{"compound": "alpha-Al2O3", "space_group": "R-3c", "system": "Mg–H complex (Mg_Al–H_i), charge -1, spin 1/2, about C3 symmetry", "method": "PBEsol on HSE06 geometries", "remark": "this charge is never the stable one", "net spin on all the Al atoms [electrons]": 0.02, "net spin on all the H atoms [electrons]": 0.62, "net spin on all the Mg atoms [electrons]": 0.01, "net spin on all the O atoms [electrons]": 0.35}